First-principles data

crystal  space group  method  result
intermetallic HfCu9In2  R-3m  r2SCAN meta-GGA  N_5d(EF) of Hf in states/(eV·Hf atom) 1.55; N_3d(EF) of Cu in states/(eV·Cu atom) 0.15; N_5s(EF) of In in states/(eV·In atom) 0.056; N_5p(EF) of In in states/(eV·In atom) 0.54
ordered SrCu2In0.5Ga1.5  P-4m2  r2SCAN meta-GGA  N_4d(EF) of Sr in states/(eV·Sr atom) 0.56; N_3d(EF) of Cu in states/(eV·Cu atom) 0.11; N_5s(EF) of In in states/(eV·In atom) 0.050; N_5p(EF) of In in states/(eV·In atom) 0.47; N_4s(EF) of Ga in states/(eV·Ga atom) 0.046; N_4p(EF) of Ga in states/(eV·Ga atom) 0.64